DFT results

Task: estimate the RPBE + Boltzmann transport with electron-phonon scattering result for fluorite-type AuGa2 (remark: the same calculation in r2SCAN missed its lab check).
Answer: phonon-limited resistivity at 295 K 11.8 μΩ cm and electron mean free path at 295 K, as ρλ over the phonon-limited resistivity 8.90 nm

Task: estimate the PBEsol + Boltzmann transport with electron-phonon scattering result for Heusler ScNi2Sn (Fm-3m) (remark: the same calculation in r2SCAN missed its lab check).
Answer: phonon-limited resistivity at 295 K 40.3 μΩ cm and electron mean free path at 295 K, as ρλ over the phonon-limited resistivity 3.05 nm

Task: estimate the PBEsol + Boltzmann transport with electron-phonon scattering result for B2 MgTl (Pm-3m) (remark: the same calculation in r2SCAN missed its lab check).
Answer: phonon-limited resistivity at 295 K 9.02 μΩ cm and electron mean free path at 295 K, as ρλ over the phonon-limited resistivity 9.63 nm

Task: estimate the r2SCAN + Boltzmann transport result for alpha-tantalum metal (remark: the mean free path is too short for Boltzmann transport to be reliable).
Answer: phonon-limited resistivity at 295 K 13.9 μΩ cm, phonon-limited resistivity at 373 K 17.8 μΩ cm and phonon-limited resistivity at 673 K 32.4 μΩ cm

Task: estimate the RPBE + Boltzmann transport result for LaNi2Si (R-3m) (remark: the same calculation in r2SCAN missed its lab check).
Answer: phonon-limited resistivity at 295 K (along a) 14.1 μΩ cm, phonon-limited resistivity at 295 K (along c) 51.8 μΩ cm and phonon-limited resistivity at 295 K (averaged over directions) 18.6 μΩ cm

Task: estimate the PBEsol + Boltzmann transport with electron-phonon scattering result for L11 PtCu (R-3m) (remark: the same calculation in r2SCAN missed its lab check).
Answer: phonon-limited resistivity at 295 K (along a) 2.77 μΩ cm, phonon-limited resistivity at 295 K (along c) 4.46 μΩ cm, phonon-limited resistivity at 295 K (from the conductivity's mean over directions) 3.17 μΩ cm and electron mean free path at 295 K, as ρλ over the phonon-limited resistivity 26.9 nm

Task: estimate the PBEsol + Boltzmann transport with electron-phonon scattering result for SrHg (Pm-3m) (remark: the same calculation in r2SCAN missed its lab check).
Answer: phonon-limited resistivity at 295 K 18.0 μΩ cm and electron mean free path at 295 K, as ρλ over the phonon-limited resistivity 8.01 nm

Task: estimate the r2SCAN+SOC + Boltzmann transport result for CaPd5 (P6/mmm) (remark: the same calculation in r2SCAN missed its lab check).
Answer: phonon-limited resistivity at 295 K (along a) 23.9 μΩ cm, phonon-limited resistivity at 295 K (along c) 16.9 μΩ cm and phonon-limited resistivity at 295 K (averaged over directions) 21.0 μΩ cm

Q: What does RPBE + Boltzmann transport give for bcc molybdenum?
A: The phonon-limited resistivity at 295 K is 5.80 μΩ cm, the phonon-limited resistivity at 373 K is 7.56 μΩ cm and the phonon-limited resistivity at 673 K is 14.2 μΩ cm.

Q: What does r2SCAN + Boltzmann transport give for B19 AuCd (remark: this method missed its lab check)?
A: The phonon-limited resistivity at 295 K (along a) is 6.83 μΩ cm, the phonon-limited resistivity at 295 K (along b) is 8.27 μΩ cm, the phonon-limited resistivity at 295 K (along c) is 8.12 μΩ cm and the phonon-limited resistivity at 295 K (averaged over directions) is 7.69 μΩ cm.

Q: What does PBEsol + Boltzmann transport with electron-phonon scattering give for TaGa3 (I4/mmm) (remark: the same calculation in r2SCAN missed its lab check)?
A: The phonon-limited resistivity at 295 K (along a) is 27.0 μΩ cm, the phonon-limited resistivity at 295 K (along c) is 29.7 μΩ cm, the phonon-limited resistivity at 295 K (from the conductivity's mean over directions) is 27.8 μΩ cm and the electron mean free path at 295 K, as ρλ over the phonon-limited resistivity is 13.0 nm.

Q: What does r2SCAN + Boltzmann transport with electron-phonon scattering give for CsCl-type CaHg (Pm-3m) (remark: this method missed its lab check)?
A: The phonon-limited resistivity at 295 K is 10.5 μΩ cm and the electron mean free path at 295 K, as ρλ over the phonon-limited resistivity is 9.95 nm.

Q: What does PBEsol + Boltzmann transport give for L10 PtCd (remark: the same calculation in r2SCAN missed its lab check)?
A: The phonon-limited resistivity at 295 K (along a) is 4.28 μΩ cm, the phonon-limited resistivity at 295 K (along c) is 2.52 μΩ cm and the phonon-limited resistivity at 295 K (averaged over directions) is 3.48 μΩ cm.

Task: estimate the r2SCAN + Boltzmann transport result for ScNi (Pm-3m) (remark: this method missed its lab check).
Answer: phonon-limited resistivity at 295 K 8.29 μΩ cm, phonon-limited resistivity at 373 K 10.6 μΩ cm and phonon-limited resistivity at 673 K 19.4 μΩ cm

Q: What does RPBE + Boltzmann transport give for Ca2MgPd2 (Immm) (remark: the same calculation in r2SCAN missed its lab check)?
A: The phonon-limited resistivity at 295 K (along a) is 5.73 μΩ cm, the phonon-limited resistivity at 295 K (along b) is 6.50 μΩ cm, the phonon-limited resistivity at 295 K (along c) is 8.07 μΩ cm and the phonon-limited resistivity at 295 K (averaged over directions) is 6.63 μΩ cm.

Task: estimate the RPBE + Boltzmann transport with electron-phonon scattering result for L12 YPt3 (Pm-3m) (remark: the same calculation in r2SCAN missed its lab check).
Answer: phonon-limited resistivity at 295 K 16.0 μΩ cm and electron mean free path at 295 K, as ρλ over the phonon-limited resistivity 6.93 nm

Task: estimate the r2SCAN + Boltzmann transport result for Cu2As (P4/nmm) (remark: this method missed its lab check).
Answer: phonon-limited resistivity at 295 K (along a) 12.3 μΩ cm, phonon-limited resistivity at 295 K (along c) 16.7 μΩ cm and phonon-limited resistivity at 295 K (averaged over directions) 13.5 μΩ cm

Q: What does RPBE + Boltzmann transport with electron-phonon scattering give for rock-salt indium monotelluride (remark: the same calculation in r2SCAN missed its lab check; without dispersion, so weakly bound layers or chains may lie too far apart; the phonons aren't converged)?
A: The phonon-limited resistivity at 295 K is 38.1 μΩ cm and the electron mean free path at 295 K, as ρλ over the phonon-limited resistivity is 3.31 nm.

Task: estimate the r2SCAN + Boltzmann transport result for Al5Mo (R-3c) (remark: this method missed its lab check).
Answer: phonon-limited resistivity at 295 K (along a) 20.1 μΩ cm, phonon-limited resistivity at 295 K (along c) 20.0 μΩ cm and phonon-limited resistivity at 295 K (averaged over directions) 20.1 μΩ cm

Task: estimate the r2SCAN+SOC + Boltzmann transport result for rhodium silicide (Pnma) (remark: the same calculation in r2SCAN missed its lab check).
Answer: phonon-limited resistivity at 295 K (along a) 251 μΩ cm, phonon-limited resistivity at 295 K (along b) 25.6 μΩ cm, phonon-limited resistivity at 295 K (along c) 68.7 μΩ cm and phonon-limited resistivity at 295 K (averaged over directions) 52.0 μΩ cm

Q: What does r2SCAN + Boltzmann transport with electron-phonon scattering give for molybdenum phosphide (P-6m2) (remark: this method missed its lab check)?
A: The phonon-limited resistivity at 295 K (along a) is 12.2 μΩ cm, the phonon-limited resistivity at 295 K (along c) is 8.99 μΩ cm, the phonon-limited resistivity at 295 K (from the conductivity's mean over directions) is 10.9 μΩ cm and the electron mean free path at 295 K, as ρλ over the phonon-limited resistivity is 10.5 nm.

Task: estimate the r2SCAN + Boltzmann transport with electron-phonon scattering result for ScCu2Si2 (I4/mmm) (remark: this method missed its lab check).
Answer: phonon-limited resistivity at 295 K (along a) 9.29 μΩ cm, phonon-limited resistivity at 295 K (along c) 10.5 μΩ cm, phonon-limited resistivity at 295 K (from the conductivity's mean over directions) 9.66 μΩ cm and electron mean free path at 295 K, as ρλ over the phonon-limited resistivity 19.0 nm

Q: What does r2SCAN + Boltzmann transport with electron-phonon scattering give for C16 Zr2Ni (remark: this method missed its lab check)?
A: The phonon-limited resistivity at 295 K (along a) is 75.3 μΩ cm, the phonon-limited resistivity at 295 K (along c) is 102 μΩ cm, the phonon-limited resistivity at 295 K (from the conductivity's mean over directions) is 82.5 μΩ cm and the electron mean free path at 295 K, as ρλ over the phonon-limited resistivity is 1.78 nm.

Q: What does RPBE + Boltzmann transport give for dizirconium silicide (I4/mcm) (remark: the same calculation in r2SCAN missed its lab check)?
A: The phonon-limited resistivity at 295 K (along a) is 33.5 μΩ cm, the phonon-limited resistivity at 295 K (along c) is 12.4 μΩ cm and the phonon-limited resistivity at 295 K (averaged over directions) is 21.4 μΩ cm.

Q: What does RPBE + Boltzmann transport give for face-centered cubic gold?
A: The phonon-limited resistivity at 295 K is 3.29 μΩ cm, the phonon-limited resistivity at 373 K is 4.18 μΩ cm and the phonon-limited resistivity at 673 K is 7.56 μΩ cm.

Task: estimate the RPBE + Boltzmann transport with electron-phonon scattering result for L12 Al3Lu (Pm-3m) (remark: the same calculation in r2SCAN missed its lab check).
Answer: phonon-limited resistivity at 295 K 9.13 μΩ cm and electron mean free path at 295 K, as ρλ over the phonon-limited resistivity 13.7 nm

Q: What does PBEsol + Boltzmann transport give for H-phase Ti2AlC (remark: the same calculation in r2SCAN missed its lab check)?
A: The phonon-limited resistivity at 295 K (along a) is 8.21 μΩ cm, the phonon-limited resistivity at 295 K (along c) is 33.3 μΩ cm and the phonon-limited resistivity at 295 K (averaged over directions) is 11.0 μΩ cm.

Q: What does PBEsol + Boltzmann transport give for PtAg3 (Pm-3m) (remark: the same calculation in r2SCAN missed its lab check)?
A: The phonon-limited resistivity at 295 K is 2.71 μΩ cm, the phonon-limited resistivity at 373 K is 3.39 μΩ cm and the phonon-limited resistivity at 673 K is 5.81 μΩ cm.

Task: estimate the r2SCAN + Boltzmann transport with electron-phonon scattering result for MoP2 (Cmc21) (axes a < c < b) (remark: this method missed its lab check).
Answer: phonon-limited resistivity at 295 K (along a) 45.0 μΩ cm, phonon-limited resistivity at 295 K (along b) 53.4 μΩ cm, phonon-limited resistivity at 295 K (along c) 28.6 μΩ cm, phonon-limited resistivity at 295 K (from the conductivity's mean over directions) 39.5 μΩ cm and electron mean free path at 295 K, as ρλ over the phonon-limited resistivity 13.0 nm

Task: estimate the r2SCAN+SOC + Boltzmann transport result for CsCl-type PdAl (remark: the same calculation in r2SCAN missed its lab check).
Answer: phonon-limited resistivity at 295 K 7.46 μΩ cm, phonon-limited resistivity at 373 K 9.59 μΩ cm and phonon-limited resistivity at 673 K 17.6 μΩ cm

Task: estimate the PBEsol + Boltzmann transport result for CaNi2Ge2 (I4/mmm) (remark: the same calculation in r2SCAN missed its lab check).
Answer: phonon-limited resistivity at 295 K (along a) 18.6 μΩ cm, phonon-limited resistivity at 295 K (along c) 15.3 μΩ cm and phonon-limited resistivity at 295 K (averaged over directions) 17.4 μΩ cm

Task: estimate the PBEsol + Boltzmann transport result for C15 Al2Sc (Fd-3m) (remark: the same calculation in r2SCAN missed its lab check).
Answer: phonon-limited resistivity at 295 K 18.4 μΩ cm, phonon-limited resistivity at 373 K 24.1 μΩ cm and phonon-limited resistivity at 673 K 44.1 μΩ cm